Relaxed structures from a DFT study of Mg on Si's site at the 90° Shockley partial in Si (Fd-3m)

They can include metastable forms and reference structures, such as a clean host or a free molecule. Learned potentials proposed many of the starting structures, and made any amorphous part.

The defect in the dipole's cell (MgSi575, charge -1, net moment 1 μB), relaxed in r2SCAN:
576
Lattice="18.8433 -18.9121 -0.0004 21.0148 18.9121 -0.0003 0 0 15.3992" pbc="T T T"
Si 16.448 -12.996 0.042
Si 23.082 -12.994 0.044
Si 18.664 -12.208 0.037
Si 25.254 -12.161 0.037
Si 11.927 -9.851 0.029
Si 7.475 -6.654 0.048
Si 9.706 -5.785 0.044
Si 30.706 5.8 0.047
Si 32.943 6.661 0.044
Si 26.256 9.058 -0.001
Si 28.495 9.86 0.029
Si 15.158 12.171 0.02
Si 21.75 12.213 0.033
Si 17.33 13.01 0.031
Si 23.966 12.999 0.044
Si 21.004 -16.153 0.096
Si 16.54 -15.357 0.083
Si 9.696 -3.37 0.065
Si 31.764 -2.862 0.099
Si 5.063 -2.747 0.104
Si 35.341 2.749 0.087
Si 8.649 2.897 0.127
Si 30.71 3.386 0.064
Si 4.338 3.566 0.099
Si 17.22 15.365 0.073
Si 23.866 15.359 0.085
Si 19.402 16.162 0.085
Si 37.899 -0.397 0.158
Si 2.476 0.401 0.184
Si 35.614 0.385 0.183
Si 4.735 -0.392 0.256
Si 9.095 0.619 0.53
Si 31.275 -0.598 0.578
Si 11.364 0.629 1.422
Si 29.023 -0.616 1.497
Si 15.749 -0.396 1.692
Si 26.422 -3.595 1.823
Si 13.15 -3.472 1.822
Si 19.897 -3.545 1.834
Si 28.632 -2.907 1.807
Si 15.451 -2.741 1.819
Si 22.13 -2.74 1.829
Si 22.381 -0.387 1.787
Si 18.013 0.392 1.757
Si 24.624 0.41 1.755
Si 18.29 2.741 1.815
Si 24.961 2.754 1.839
Si 11.778 2.911 1.783
Si 20.526 3.548 1.83
Si 13.993 3.596 1.802
Si 14.054 5.935 1.842
Si 15.292 -9.841 1.926
Si 21.944 -9.848 1.918
Si 28.521 -9.799 1.867
Si 17.523 -9.057 1.916
Si 24.14 -9.042 1.91
Si 30.737 -6.789 1.866
Si 17.557 -6.694 1.876
Si 24.16 -6.699 1.872
Si 13.085 -5.853 1.877
Si 19.789 -5.904 1.871
Si 26.365 -5.932 1.852
Si 27.259 3.499 1.853
Si 20.632 5.908 1.866
Si 27.332 5.875 1.894
Si 16.26 6.703 1.863
Si 22.866 6.699 1.878
Si 9.687 6.798 1.861
Si 16.28 9.047 1.9
Si 22.898 9.063 1.914
Si 11.905 9.808 1.868
Si 25.13 9.848 1.928
Si 18.475 9.857 1.911
Si 18.434 12.213 1.949
Si 17.688 -16.146 2.012
Si 19.886 -15.353 2.012
Si 13.086 -13.02 1.974
Si 19.783 -12.997 1.967
Si 15.314 -12.212 1.962
Si 21.98 -12.202 1.962
Si 10.813 -9.023 1.955
Si 10.827 -6.618 1.957
Si 32.914 -5.975 1.953
Si 6.317 -5.883 1.976
Si 32.846 -3.641 2.009
Si 6.244 -3.512 2.014
Si 34.978 -2.757 2.019
Si 8.466 -2.647 2.025
Si 31.949 2.655 2.019
Si 5.44 2.769 2.033
Si 34.172 3.518 2.005
Si 7.568 3.66 2.039
Si 7.509 5.992 1.968
Si 29.592 6.638 1.961
Si 29.607 9.041 1.958
Si 25.106 12.219 1.963
Si 20.633 13.005 1.962
Si 20.525 15.362 2.003
Si 22.724 16.152 2.015
Si 1.394 -0.401 2.094
Si 38.989 0.403 2.078
Si 34.603 -0.409 2.173
Si 5.812 0.423 2.2
Si 8.09 -0.31 2.387
Si 32.321 0.32 2.405
Si 12.377 -0.303 3.418
Si 28.036 0.314 3.485
Si 25.743 -0.396 3.629
Si 14.673 0.406 3.593
Si 25.42 -2.742 3.739
Si 12.026 -2.644 3.739
Si 19.075 -0.4 3.7
Si 21.324 0.41 3.716
Si 15 2.749 3.719
Si 17.224 3.534 3.743
Si 10.774 3.758 3.734
Si 18.638 -9.843 3.846
Si 25.227 -9.825 3.839
Si 20.852 -9.05 3.838
Si 27.423 -9.05 3.795
Si 14.168 -9.047 3.847
Si 14.197 -6.666 3.807
Si 20.884 -6.692 3.8
Si 27.426 -6.731 3.78
Si 29.644 -6.052 3.78
Si 16.451 -5.902 3.796
Si 23.098 -5.889 3.793
Si 29.647 -3.746 3.751
Si 16.551 -3.539 3.752
Si 23.2 -3.532 3.757
Si 18.812 -2.752 3.755
Si 28.395 2.66 3.759
Si 21.605 2.761 3.758
Si 23.866 3.552 3.768
Si 17.328 5.889 3.78
Si 23.968 5.915 3.804
Si 10.781 6.063 3.773
Si 13 6.74 3.772
Si 19.541 6.698 3.795
Si 26.221 6.685 3.821
Si 13.003 9.06 3.793
Si 19.571 9.057 3.83
Si 15.199 9.837 3.829
Si 21.787 9.85 3.844
Si 21.009 -16.152 3.943
Si 16.554 -15.351 3.931
Si 16.455 -12.99 3.891
Si 23.084 -12.992 3.892
Si 18.67 -12.203 3.886
Si 25.256 -12.159 3.886
Si 11.929 -9.847 3.879
Si 7.472 -6.647 3.898
Si 9.705 -5.783 3.894
Si 9.696 -3.368 3.915
Si 35.356 2.757 3.94
Si 30.729 3.384 3.91
Si 4.341 3.568 3.947
Si 30.716 5.801 3.893
Si 32.948 6.666 3.894
Si 26.253 9.064 3.854
Si 28.491 9.87 3.879
Si 15.166 12.173 3.872
Si 21.753 12.21 3.879
Si 17.34 13.004 3.883
Si 23.968 12.998 3.892
Si 17.239 15.357 3.933
Si 23.87 15.358 3.931
Si 19.417 16.162 3.939
Si 31.778 -2.888 3.959
Si 5.066 -2.747 3.951
Si 37.943 -0.392 4.022
Si 2.489 0.404 4.017
Si 8.648 2.897 3.977
Si 4.743 -0.391 4.096
Si 35.681 0.399 4.073
Si 31.333 -0.612 4.38
Si 9.091 0.619 4.381
Si 29.076 -0.616 5.326
Si 11.361 0.628 5.272
Si 15.744 -0.395 5.547
Si 22.423 -0.386 5.625
Si 18.006 0.395 5.618
Si 24.689 0.403 5.583
Si 11.777 2.909 5.633
Si 28.522 -9.798 5.717
Si 30.739 -6.785 5.715
Si 17.56 -6.691 5.726
Si 24.167 -6.693 5.721
Si 13.085 -5.85 5.727
Si 19.793 -5.9 5.72
Si 26.373 -5.924 5.701
Si 26.437 -3.585 5.668
Si 13.149 -3.471 5.673
Si 19.902 -3.541 5.683
Si 28.652 -2.9 5.656
Si 15.45 -2.74 5.671
Si 22.138 -2.735 5.679
Si 18.286 2.744 5.67
Si 24.977 2.751 5.683
Si 27.278 3.485 5.693
Si 13.991 3.596 5.652
Si 20.522 3.551 5.687
Si 14.053 5.934 5.693
Si 20.63 5.911 5.72
Si 27.34 5.867 5.738
Si 16.263 6.694 5.708
Si 22.863 6.702 5.734
Si 9.687 6.798 5.71
Si 16.286 9.035 5.742
Si 11.905 9.811 5.717
Si 13.092 -13.015 5.823
Si 19.79 -12.991 5.816
Si 15.319 -12.208 5.811
Si 21.987 -12.197 5.811
Si 15.295 -9.837 5.776
Si 21.949 -9.843 5.768
Si 17.527 -9.054 5.766
Si 10.815 -9.018 5.804
Si 24.145 -9.037 5.759
Si 10.827 -6.615 5.807
Si 32.92 -5.981 5.805
Si 6.315 -5.881 5.829
Si 7.508 5.991 5.818
Si 29.594 6.65 5.8
Si 29.607 9.049 5.801
Si 22.896 9.065 5.768
Si 18.479 9.852 5.76
Si 25.128 9.851 5.783
Si 18.443 12.206 5.799
Si 25.103 12.221 5.816
Si 20.641 13 5.81
Si 17.703 -16.139 5.86
Si 19.897 -15.346 5.86
Si 32.86 -3.648 5.872
Si 6.242 -3.51 5.866
Si 34.99 -2.756 5.87
Si 8.464 -2.647 5.876
Si 1.434 -0.398 5.936
Si 39.055 0.416 5.917
Si 31.961 2.656 5.864
Si 5.437 2.768 5.884
Si 34.183 3.524 5.855
Si 7.566 3.66 5.889
Si 20.538 15.355 5.852
Si 22.735 16.151 5.864
Si 34.626 -0.407 6.031
Si 5.801 0.421 6.053
Si 8.083 -0.31 6.239
Si 32.333 0.311 6.227
Si 12.373 -0.303 7.269
Si 28.091 0.315 7.341
Si 14.666 0.407 7.444
Si 19.095 -0.399 7.546
Si 25.787 -0.397 7.479
Si 27.425 -9.047 7.644
Si 20.888 -6.688 7.649
Si 27.432 -6.726 7.629
Si 29.651 -6.043 7.632
Si 16.455 -5.898 7.646
Si 23.103 -5.885 7.642
Si 29.665 -3.736 7.603
Si 16.555 -3.536 7.602
Si 23.211 -3.527 7.605
Si 18.818 -2.75 7.605
Si 25.435 -2.74 7.588
Si 12.024 -2.645 7.59
Si 21.356 0.406 7.559
Si 14.997 2.75 7.57
Si 28.416 2.668 7.607
Si 21.615 2.759 7.607
Si 17.22 3.54 7.597
Si 23.879 3.543 7.616
Si 10.773 3.757 7.584
Si 17.323 5.897 7.635
Si 10.779 6.062 7.623
Si 12.997 6.742 7.622
Si 19.538 6.701 7.648
Si 13 9.063 7.645
Si 16.464 -12.981 7.74
Si 23.083 -12.992 7.743
Si 18.677 -12.197 7.735
Si 25.256 -12.158 7.736
Si 11.933 -9.84 7.727
Si 18.643 -9.837 7.695
Si 25.228 -9.824 7.689
Si 14.173 -9.041 7.696
Si 20.856 -9.046 7.688
Si 14.2 -6.662 7.656
Si 7.472 -6.65 7.749
Si 9.704 -5.784 7.744
Si 30.738 3.429 7.734
Si 30.719 5.827 7.729
Si 23.974 5.908 7.653
Si 26.229 6.674 7.669
Si 32.957 6.677 7.743
Si 19.569 9.06 7.685
Si 26.256 9.057 7.703
Si 15.206 9.814 7.669
Si 21.784 9.853 7.697
Si 28.493 9.865 7.729
Si 15.182 12.139 7.707
Si 21.751 12.213 7.736
Si 17.346 12.997 7.728
Si 23.966 13.001 7.746
Si 21.006 -16.152 7.797
Si 16.566 -15.34 7.777
Si 9.694 -3.369 7.766
Si 31.801 -2.884 7.819
Si 5.064 -2.746 7.805
Si 38.005 -0.39 7.838
Si 35.375 2.766 7.786
Si 8.646 2.897 7.827
Si 4.339 3.567 7.799
Si 17.25 15.35 7.781
Si 23.867 15.36 7.787
Si 19.427 16.158 7.781
Si 2.478 0.403 7.886
Si 35.781 0.418 7.875
Si 4.736 -0.391 7.957
Si 31.399 -0.597 8.239
Si 9.088 0.619 8.232
Si 11.358 0.629 9.123
Si 29.137 -0.63 9.19
Si 15.746 -0.395 9.392
Si 24.728 0.395 9.44
Si 26.373 -5.927 9.55
Si 26.447 -3.589 9.516
Si 13.15 -3.471 9.523
Si 19.91 -3.537 9.533
Si 28.662 -2.908 9.516
Si 15.451 -2.74 9.52
Si 22.149 -2.734 9.528
Si 22.448 -0.386 9.477
Si 18.01 0.395 9.458
Si 18.288 2.744 9.517
Si 24.99 2.746 9.534
Si 11.775 2.91 9.483
Si 27.291 3.474 9.546
Si 13.99 3.597 9.502
Si 20.525 3.55 9.532
Si 14.052 5.936 9.543
Si 15.305 -9.822 9.625
Si 21.947 -9.845 9.618
Si 28.52 -9.798 9.567
Si 17.535 -9.044 9.616
Si 24.143 -9.039 9.609
Si 30.736 -6.776 9.574
Si 17.567 -6.683 9.575
Si 24.167 -6.695 9.57
Si 32.938 -6.024 9.63
Si 13.086 -5.851 9.577
Si 19.799 -5.896 9.57
Si 32.001 2.728 9.647
Si 20.631 5.91 9.568
Si 27.346 5.859 9.589
Si 16.258 6.705 9.565
Si 22.865 6.7 9.58
Si 9.685 6.798 9.56
Si 16.279 9.048 9.604
Si 22.897 9.064 9.617
Si 11.9 9.819 9.568
Si 25.129 9.849 9.63
Si 18.475 9.857 9.614
Si 17.691 -16.143 9.715
Si 19.888 -15.351 9.714
Si 13.116 -12.985 9.672
Si 19.785 -12.995 9.668
Si 15.336 -12.187 9.66
Si 21.982 -12.2 9.662
Si 10.816 -9.02 9.654
Si 10.827 -6.617 9.657
Si 6.316 -5.883 9.68
Si 32.876 -3.715 9.701
Si 6.242 -3.512 9.718
Si 34.983 -2.76 9.698
Si 8.464 -2.647 9.727
Si 5.437 2.768 9.735
Si 34.207 3.567 9.695
Si 7.566 3.66 9.739
Si 7.507 5.991 9.668
Si 29.6 6.64 9.653
Si 29.61 9.042 9.654
Si 18.435 12.211 9.656
Si 25.104 12.22 9.665
Si 20.634 13.006 9.665
Si 20.528 15.362 9.71
Si 22.726 16.153 9.72
Si 1.404 -0.398 9.806
Si 34.735 -0.389 9.791
Si 39.008 0.407 9.798
Si 5.803 0.421 9.907
Si 32.568 0.46 9.904
Si 8.083 -0.311 10.091
Si 12.375 -0.303 11.117
Si 25.831 -0.418 11.339
Si 28.164 0.288 11.254
Si 14.669 0.406 11.291
Si 25.447 -2.754 11.442
Si 12.025 -2.645 11.439
Si 19.089 -0.4 11.388
Si 21.347 0.407 11.394
Si 14.998 2.75 11.418
Si 17.221 3.539 11.444
Si 10.773 3.759 11.434
Si 18.639 -9.842 11.546
Si 25.221 -9.832 11.539
Si 27.415 -9.057 11.494
Si 14.172 -9.043 11.546
Si 20.854 -9.05 11.538
Si 14.2 -6.664 11.507
Si 20.889 -6.69 11.499
Si 27.416 -6.741 11.48
Si 29.621 -6.039 11.486
Si 16.455 -5.899 11.495
Si 23.104 -5.888 11.492
Si 29.677 -3.735 11.466
Si 16.555 -3.537 11.451
Si 23.216 -3.53 11.455
Si 18.817 -2.75 11.451
Si 28.436 2.653 11.458
Si 21.615 2.759 11.453
Si 23.878 3.545 11.459
Si 17.324 5.895 11.484
Si 23.974 5.909 11.499
Si 10.779 6.064 11.473
Si 12.998 6.744 11.472
Si 19.539 6.7 11.496
Si 26.229 6.676 11.513
Si 12.999 9.064 11.493
Si 19.569 9.06 11.534
Si 15.197 9.839 11.536
Si 21.784 9.852 11.546
Si 21.003 -16.154 11.648
Si 16.545 -15.353 11.632
Si 16.454 -12.99 11.593
Si 23.079 -12.996 11.594
Si 18.669 -12.203 11.588
Si 25.251 -12.164 11.587
Si 11.933 -9.842 11.578
Si 7.474 -6.652 11.599
Si 9.705 -5.785 11.595
Si 9.695 -3.37 11.616
Si 31.805 -2.898 11.568
Si 35.345 2.756 11.64
Si 30.762 3.391 11.576
Si 4.336 3.564 11.649
Si 30.727 5.805 11.582
Si 32.955 6.674 11.59
Si 26.256 9.058 11.55
Si 28.495 9.862 11.58
Si 15.161 12.172 11.582
Si 21.75 12.213 11.584
Si 17.332 13.012 11.584
Si 23.965 13 11.595
Si 17.224 15.367 11.63
Si 23.866 15.36 11.637
Si 19.406 16.165 11.641
Si 5.063 -2.747 11.655
Si 37.924 -0.39 11.734
Si 2.476 0.401 11.738
Si 8.647 2.897 11.677
Mg 31.147 -0.451 11.773
Si 4.735 -0.392 11.807
Si 35.655 0.396 11.778
Si 9.09 0.619 12.081
Si 11.36 0.629 12.972
Si 15.747 -0.395 13.241
Si 28.995 -0.578 13.289
Si 22.429 -0.389 13.309
Si 18.011 0.394 13.306
Si 24.699 0.397 13.263
Si 11.777 2.911 13.332
Si 28.518 -9.798 13.416
Si 30.73 -6.783 13.41
Si 17.56 -6.692 13.425
Si 24.16 -6.702 13.423
Si 13.086 -5.852 13.427
Si 19.793 -5.902 13.418
Si 26.363 -5.935 13.404
Si 26.444 -3.601 13.378
Si 13.15 -3.472 13.372
Si 19.905 -3.542 13.379
Si 28.648 -2.885 13.371
Si 15.451 -2.74 13.369
Si 22.142 -2.738 13.373
Si 18.288 2.744 13.366
Si 24.985 2.746 13.376
Si 20.525 3.549 13.38
Si 27.286 3.481 13.382
Si 13.991 3.597 13.351
Si 14.053 5.936 13.391
Si 20.632 5.909 13.417
Si 27.344 5.862 13.432
Si 16.26 6.702 13.414
Si 22.866 6.7 13.428
Si 9.685 6.798 13.41
Si 11.901 9.813 13.416
Si 13.084 -13.022 13.521
Si 19.783 -12.997 13.518
Si 15.312 -12.213 13.511
Si 21.98 -12.203 13.512
Si 15.293 -9.841 13.476
Si 21.944 -9.849 13.469
Si 17.524 -9.056 13.466
Si 10.815 -9.022 13.504
Si 24.138 -9.044 13.46
Si 10.828 -6.618 13.507
Si 32.902 -5.96 13.509
Si 6.316 -5.884 13.529
Si 32.813 -3.628 13.53
Si 7.507 5.99 13.518
Si 29.602 6.631 13.5
Si 16.279 9.046 13.453
Si 29.611 9.035 13.504
Si 22.897 9.064 13.466
Si 25.129 9.848 13.479
Si 18.474 9.858 13.462
Si 18.433 12.214 13.501
Si 25.104 12.219 13.514
Si 20.633 13.004 13.513
Si 17.686 -16.144 13.565
Si 19.885 -15.353 13.564
Si 6.243 -3.512 13.567
Si 34.947 -2.749 13.56
Si 8.465 -2.648 13.577
Si 39.006 0.407 13.646
Si 31.933 2.664 13.571
Si 5.437 2.768 13.584
Si 34.163 3.515 13.555
Si 7.566 3.659 13.589
Si 20.524 15.36 13.556
Si 22.723 16.152 13.569
Si 1.402 -0.401 13.654
Si 34.479 -0.415 13.683
Si 5.804 0.421 13.756
Si 8.085 -0.311 13.94
Si 32.17 0.35 14.01
Si 12.377 -0.304 14.967
Si 27.908 0.347 15.122
Si 14.672 0.406 15.141
Si 19.089 -0.402 15.236
Si 25.668 -0.401 15.221
Si 21.346 0.406 15.242
Si 27.421 -9.052 15.345
Si 20.88 -6.696 15.35
Si 27.424 -6.733 15.331
Si 29.643 -6.055 15.332
Si 16.452 -5.903 15.344
Si 23.092 -5.894 15.342
Si 29.643 -3.751 15.308
Si 16.554 -3.539 15.3
Si 23.195 -3.538 15.307
Si 18.816 -2.753 15.3
Si 25.415 -2.754 15.289
Si 12.026 -2.645 15.289
Si 14.999 2.749 15.268
Si 28.372 2.675 15.327
Si 21.613 2.758 15.3
Si 17.223 3.538 15.294
Si 23.876 3.545 15.306
Si 10.774 3.759 15.283
Si 17.325 5.895 15.333
Si 23.974 5.909 15.347
Si 10.78 6.063 15.322
Si 12.999 6.742 15.321
Si 19.539 6.7 15.345
Si 13 9.061 15.341
Si 18.634 -9.847 15.396
Si 25.225 -9.828 15.389
Si 20.849 -9.054 15.388
Si 14.167 -9.05 15.396
Si 14.198 -6.668 15.356
Si 26.228 6.676 15.362
Si 19.569 9.06 15.382
Si 15.196 9.837 15.381
Si 21.784 9.852 15.394
